{"compound": "otherwise H-covered 4H-SiC(000-1) with bilayer steps", "system": "reaction CH3Cl(g) → CH3* + Cl* (dissociative adsorption; CH3 goes to the Si atom and Cl to the C atom) at an atom of a step's edge and the lower terrace's nearest (bare Si and bare C), 2.62 nm² cell", "method": "r2SCAN+rVV10", "remark": "this method missed its lab check on barriers; a lower path may exist", "Ea from the adsorbed state [eV]": 0.62, "energy of the transition state above the separated reactants [eV]": -0.06, "energy barrier of the reverse step [eV]": 2.52}